Formula; Space group; Case; Method; Remark; Result
rhombohedral lanthanum aluminium oxide; -; copper atom occupying an aluminum lattice site, spin state with total moment 0 μB for defect charge +2 and 1 μB for defect charge +1; DD-r²SCAN; "the spin is unsure; a lower electronic state was found; such values missed their lab check"; "vertical emission energy if radiative (electron capture at charge +2) 4.93 eV; vertical photoionization energy (hole release from charge +2) 1.32 eV"
m-hafnium(IV) oxide; -; complex formed by a strontium atom occupying a hafnium lattice site and a silicon atom occupying a hafnium lattice site, charge -1, spin 1/2, about C1 symmetry, nucleus: Sr with 7 O at 2.27 to 2.61 Å, part of the defect, 4.41 Å from the atom with the most spin; r²SCAN on HSE06 geometries; "this charge is never the stable one; the sign means little, as η is near 1"; quadrupole coupling eQVzz/h of ⁸⁷Sr -98.9 MHz
beta-Si3N4; P63/m; Tc on Si's site, charge +2, spin 1/2, about Cs symmetry, nucleus: N with 2 Si at 1.79 Å and 1 Tc at 1.85 Å, 1.85 Å from the atom with the most spin; PBEsol on HSE06 geometries; -; "isotropic ¹⁴N hyperfine coupling a 2.98 MHz; axial ¹⁴N hyperfine coupling b (A∥ = a + 2b) 9.55 MHz; quadrupole coupling eQVzz/h of ¹⁴N -1.17 MHz; net spin on the atom (in its Voronoi cell) 0.185 electrons"
shorted HfO₂-based FeCAP (Pca21 phase, (001) orientation) with MoSi₂(001) electrodes terminated by silicon; -; 8 cation planes thick, tetragonal MoSi2 strained to fit the film, abrupt single-domain model, polarization counted from cubic fluorite, polarized from bottom to top, with one O moved from the film's outermost layer into the electrode at the bottom interface, one per 52 Å², neutral cell; r²SCAN+rVV10; not checked against measurements; "number of electrons that the defect gives the bottom electrode's own atoms (Bader) -0.39; number of electrons that the defect gives the top electrode's own atoms (Bader) 0.08; Bader charge of the moved O -1.57 e; depth of the moved O past the electrode's first metal plane 2.19 Å"
beta-gallium sesquioxide; C2/m; complex formed by a missing oxygen atom and a calcium atom occupying a gallium lattice site, charge 0, spin 1/2, on the O site with 3 Ga at a mean 1.91 Å and the Ga site with 6 O at a mean 2.00 Å, about C1 symmetry, nucleus: O with 3 Ga at 1.83 to 1.96 Å, 3.26 Å from the atom with the most spin; PBEsol on HSE06 geometries; this charge is never the stable one; "isotropic ¹⁷O hyperfine coupling a -15.5 MHz; axial ¹⁷O hyperfine coupling b (A∥ = a + 2b) -1.85 MHz; quadrupole coupling eQVzz/h of ¹⁷O 4.73 MHz; net spin on the atom (in its Voronoi cell) 0.023 electrons"
the reaction Ir(hfac)(CO)2* → Ir(CO)2* + hfac* on Ir(211) precovered with 7.7 NH per nm²; -; 1.82 nm² cell, hfac: hexafluoroacetylacetonate; rev-vdW-DF2; "the barrier may be far too high, as the path may not begin at the reactant's lowest pose; DFT didn't follow the whole path"; "Ir-O distance in the transition state (breaking bond) 2.51 Å; magnitude of the transition state's imaginary frequency (rigid slab) 68 cm-1; net Bader charge on the adsorbate in the transition state -0.54 e; zero-point correction to the forward barrier -0.03 eV"
hexagonal lanthanum sesquioxide; P-3m1; complex formed by a missing oxygen atom and a hafnium atom occupying a lanthanum lattice site, charge -2, spin 3/2, on the O site with 4 La at a mean 2.39 Å, about C3v symmetry, nucleus: La with 6 O at 2.39 to 2.97 Å, with the most spin, mean of 3 alike; hybrid DFT (HSE06); "hardly checked against measurements for such a metal; the ground state is unsure; the orbital term is left out, and may be large; the isotropic part lacks core polarization"; "principal ¹³⁹La hyperfine value (smallest in size) 53.7 MHz; principal ¹³⁹La hyperfine value (middle in size) 59.8 MHz; principal ¹³⁹La hyperfine value (largest in size) 73.9 MHz"
zirconium(IV) silicate; I4₁/amd; complex formed by a missing oxygen atom and a missing oxygen atom, charge -1, spin 1/2, about C2 symmetry, nucleus: Si with 3 O at 1.68 to 1.69 Å, 3.32 Å from the atom with the most spin, mean of 2 alike; DD-PBE0 on HSE06 geometries; "this charge is never the stable one; the isotropic part lacks core polarization"; "isotropic ²⁹Si hyperfine coupling a 44.0 MHz; axial ²⁹Si hyperfine coupling b (A∥ = a + 2b) 1.51 MHz"
bare rutile SnO2(110); -; ordered monolayer of the thiol C11H24S (R-SH → RS* + H*, R = undecyl, H* on a surface anion); rev-vdW-DF2; "this kind of calculation missed its lab check; sensitive to the slab's thickness"; packing density with the lowest energy per molecule (out of 2.33, 3.11 and 4.66) 2.33 molecules/nm²
cubic yttrium sesquioxide; -; oxygen self-interstitial, total spin moment of 0 μB in the 0 charge state and 1 μB in the -1 charge state, with a metastable structure in the 0 charge state; DFT (r2SCAN); "one charge is never the lowest (negative U); one vibration describes it poorly; such values missed their lab check"; "effective phonon energy (charge 0, along the 0/-1 configuration coordinate) 38 meV; effective phonon energy (charge -1, along the 0/-1 configuration coordinate) 33 meV"
perovskite BaTiO3 with 1 In for Ti and 1 interstitial H in 8 formula units; -; lowest arrangement found, stress-free, space group P1, pseudocubic axes a ≤ b ≤ c, single domain at 0 K and fixed strain; DFT (PBEsol); "the same calculation in r2SCAN+rVV10 missed its lab check; seems to include a switch that may be irreversible; the cell is polar, so this may be a frozen ferroelectric's response"; "permittivity between fields of ±1 MV/cm (along a) 94.1; polarization induced by 1 MV/cm (along a, in the stiffer sense) 4.74 μC/cm²; energy density stored at 1 MV/cm (along a, in the stiffer sense) 2.30 J/cm³; polarization induced by 1 MV/cm (along a, in the softer sense) 11.74 μC/cm²; energy density stored at 1 MV/cm (along a, in the softer sense) 4.46 J/cm³"
magnesium monoxide; Fm-3m; complex formed by a nitrogen atom occupying an oxygen lattice site and a gallium atom occupying a magnesium lattice site, charge -1, spin 1/2, about C4v symmetry, nucleus: O with 5 Mg at 2.02 to 2.11 Å and 1 Ga at 2.22 Å, 2.22 Å from the atom with the most spin, mean of 4 alike; r²SCAN on HSE06 geometries; "this charge is never the stable one; in a test radical the isotropic part was over 25% off the all-electron value"; "isotropic ¹⁷O hyperfine coupling a -101 MHz; axial ¹⁷O hyperfine coupling b (A∥ = a + 2b) -8.57 MHz"
gaseous GeCl2(CO)⁻; -; doublet, in loosely held pieces, anion of: carbonyldichlorogermanium; ωB97X-D3(BJ); -; "shortest Ge-Cl distance 2.316 Å; Ge-C distance 3.949 Å"
the reaction COOH* → CO2* + H* on Al-terminated D023-ZrAl3(110); -; -; rev-vdW-DF2; not checked against measurements; reaction energy (each species adsorbed separately) -0.13 eV
zinc blende SiGe; -; iridium atom occupying a silicon lattice site, ordered alloy, total magnetic moment 0 μB for q = +1 and 1 μB for q = 0; DFT (r2SCAN); this method missed its lab check; "transition level above valence band (+1/0) 0.39 eV; transition level below conduction band (+1/0) 0.39 eV"
zinc blende gallium monoarsenide; -; complex formed by hydrogen in an interstitial position and an arsenic-on-gallium antisite defect, charge 0, spin 1/2, about C3v symmetry, nucleus: Ga with 4 As at 2.44 to 2.45 Å, 2.45 Å from the atom with the most spin, mean of 6 alike; PBEsol on HSE06 geometries; this charge is never the stable one; net spin on the atom (in its Voronoi cell) 0.007 electrons
amorphous Ga-Zn mixed oxide with a molar Ga-to-Zn ratio of 1:1; -; "O atom (bonded to 2 Ga and 1 Zn; 3.15 Å from the defect) at interstitial H (charge -1; as a hydroxyl; nearest metals Zn at 2.2 Å, Zn at 2.3 Å, Zn at 2.4 Å, Zn at 2.5 Å and Zn at 2.8 Å)"; DFT (r2SCAN); "such values missed their lab check; a learned potential made the glass; metals trap two of the electrons; includes a lasting rearrangement of the glass"; "quadrupole coupling C_Q of ¹⁷O 5.37 MHz; field-gradient asymmetry η 0.68"
shorted capacitor of wurtzite Al₀.₆₇Sc₀.₃₃N (0001) on Pt(111) and under Pd(111); -; 8 cation planes thick, ordered alloy with zigzag chains of the rarer cation, fcc Pt and fcc Pd strained to fit the film, abrupt single-domain model, polarized away from the top interface; spin-polarized r²SCAN+rVV10 on geometries relaxed without spin; the same calculation in HSE06 missed its lab check; "electron barrier (interface that the polarization points away from) 2.05 eV; electron barrier (interface that the polarization points toward) 2.16 eV; hole barrier (interface that the polarization points away from) 1.25 eV; hole barrier (interface that the polarization points toward) 1.14 eV"
surface reaction Ti(CH₃)Cl₃(a) → TiCl₃(a) + CH₃(a) on Al-terminated Al₃Ti(110) with C preadsorbed at 10.7 atoms nm⁻²; -; supercell area of 1.4 nm²; RPBE//rev-vdW-DF2; "the surface itself rearranges; the layer rearranges into a lower form than its reference; an adsorbed state may be short-lived; it may split as it lands; the layer has a lower arrangement that the search missed; counts from the reactant's rearranged layer; the top may be too high, as its layer is in a higher form than the reactant's; may include a further rebuilding of the surface"; activation barrier from the adsorbed reactant 0.64 eV
diffusion of the interstitial B in bulk θ-CuAl2; -; -; DFT (PBEsol); the same calculation in r2SCAN missed its lab check; migration barrier 0.27 eV
Zn on Ta's site in amorphous Ta4N; -; mean over sites; RPBE on r²SCAN geometries; "not checked against measurements; a learned potential made the glass"; substitution energy (against bulk Zn and bulk Ta) 0.88 eV
oxidation of the Ge–Sn bond in the GeSn cluster model GeF₃-SnH₃ by HO₂⁻ in water; -; explicit solvation by 3 extra waters, 1 molar etchant, oxidation in more than one elementary step; ωB97M-V/C-PCM//B3LYP-D4; this method missed its lab check; "Gibbs energy of the reactant complex relative to the separated reactants (25 °C) 76.4 kJ/mol; Gibbs energy of the first intermediate relative to the separated reactants (adduct, 25 °C) 12.7 kJ/mol; Gibbs energy of the second intermediate relative to the separated reactants (adduct, 25 °C) -46.1 kJ/mol; Gibbs energy of the third transition state relative to the separated reactants (Ge-O breaks, 25 °C) -44.1 kJ/mol; Gibbs energy of the third intermediate relative to the separated reactants (adduct, 25 °C) -53.4 kJ/mol; Gibbs energy of the fourth transition state relative to the separated reactants (Sn-O forms, Ge-Sn breaks and Ge-O breaks, 25 °C) -11.4 kJ/mol"
monoclinic zirconium(IV) oxide; -; complex formed by a nitrogen atom occupying an oxygen lattice site and a lanthanum atom occupying a zirconium lattice site, charge -1, spin 1/2, on the O site with 4 Zr at a mean 2.21 Å, about C1 symmetry, nucleus: O with 4 Zr at 2.12 to 2.36 Å, 2.6 Å from the atom with the most spin; DD-PBE0 on HSE06 geometries; this charge is never the stable one; "isotropic ¹⁷O hyperfine coupling a -14.2 MHz; axial ¹⁷O hyperfine coupling b (A∥ = a + 2b) -5.83 MHz; quadrupole coupling eQVzz/h of ¹⁷O -0.86 MHz; net spin on the atom (in its Voronoi cell) 0.033 electrons"
the reaction HCOOH* → CHOH* + O* on Ru(10-15) precovered with 1.2 chd per nm²; -; 1.69 nm² cell, chd: 1,3-cyclohexadiene; RPBE//rev-vdW-DF2; not checked against measurements; reaction energy (each species adsorbed separately) -0.81 eV
Al₂O₃(1-102) (α phase, hydroxylated, terminal OH: 4.1 nm⁻², bridging OH: 4.1 nm⁻²); -; C atom (bonded to 3 H and C) of intact adsorbed EtSH, surface coverage 0.82 nm⁻²; HSE06 ΔSCF on r²SCAN+rVV10 geometries; "not checked against measurements; at best metastable, as a reacted form is lower"; core-level C 1s binding-energy shift (relative to C bonded to 3 H and C in gaseous EtSH) -0.73 eV
NiSi₂(111)/α-quartz SiO₂(0001) coincidence interface with Si and O terminations respectively, C on a Si site; -; area per solute 0.88 nm², supercell with 7:4 surface cells, rotation angle 19.1°, in-plane strains in SiO₂ of 2.4% and 2.4%; DFT (r2SCAN); "not checked against measurements; an idealized interface, with no sites tried inside the SiO2; the partner has distorted; may depend strongly on the coverage; the conductor would break within itself first; the bare oxygen-rich face may have a lower form"; free-surface segregation energy from its most stable form, off the lattice sites beside an empty Si site, in bulk NiSi2 (negative if bound) (solute on the NiSi2 fracture surface) -2.68 eV
SiOₓ (amorphous, x = 1.5, cell formula Si₄₄O₆₆); -; reaction Si-O + H2 → Si-H + H-O of one molecule with one Si-O bond, one site chosen for a low TS energy: bond length 1.66 Å, Si under attack bound to 2 O and 2 Si, departing O bound to 2 Si, ∠Si–O–Si = 147°; PBE0-D3(BJ) on r²SCAN+rVV10 geometries; "the same calculation in r2SCAN+rVV10 missed its lab check on reaction energies; the glass is a bond-switching model"; reaction energy (from the free gas and the empty glass, negative if favourable) 0.92 eV
Si(110):F (1 F per top Si); -; "etch step F2(g) → F (on the site's own Si and its neighbour Si) + F (on the site's own Si), with the surface's Si-Si parted (the first reaction of F2 near the Si-Si back bond of (*Si)(*SiF)SiF2; once the site has reacted with 1 F2), cell area 1.25 nm²"; RPBE//r²SCAN+rVV10; not checked against measurements; "adsorption energy before reaction (negative if bound) 0.09 eV; reaction energy (from the separated reactants to the product) -5.76 eV"
H₂PO₄⁻-promoted Si–O bond hydrolysis of the SiO₂ cluster model SiF₃-OSiH₃ in water; -; 3 additional explicit water molecules, 1 M etchant, associative mechanism; ωB97M-V/C-PCM//B3LYP-D4; this method missed its lab check; Gibbs energy of the product complex relative to the separated reactants (25 °C) -4.1 kJ/mol
reaction NiCp(NO)* → Ni(Cp)* + NO* on Al/Ni-terminated NiAl(110) precovered with 3.0 (Cp) per nm²; -; supercell area of 1.64 nm²; harmonic transition-state theory on RPBE//rev-vdW-DF2; "any barrier to entering the layer is left out; may be too fast, as any rise to the separated fragments isn't counted"; log10 of the reaction probability per collision from the gas (300 °C, if the layer doesn't block it) -16.3
a bilayer of MoSSe (S-Mo-Se from the bottom) on MoSSe (Se-Mo-S from the bottom) in AbA BcB stacking; -; at +4% biaxial strain, sites lettered from the bottom, anions in capitals; r²SCAN+rVV10; not checked against measurements; "interlayer spacing between the facing atomic planes 3.003 Å; electrostatic potential step (vacuum above minus below) -75.4 mV; interlayer shear mode of rigid layers 19.8 cm-1; interlayer breathing mode of rigid layers 33.8 cm-1; splitting of the top two valence bands at K 78 meV; mean electrostatic potential at the upper layer's atoms minus the lower's -74.5 mV"
TiH₃I + SiH₄ → TiH₄ + SiH₃I TS (ligand exchange, gas phase); -; along the singlet reaction coordinate; ωB97X-D3(BJ); -; "magnitude of the imaginary frequency 149 cm-1; Ti-Si distance (additional bond between the two reactants) 2.61 Å; Ti-Si Mayer bond order (additional bond between the two reactants) 0.42; Ti-H distance (additional bond between the two reactants) 2.08 Å; Ti-H Mayer bond order (additional bond between the two reactants) 0.19; total Hirshfeld charge on the first reactant's atoms -0.04 e"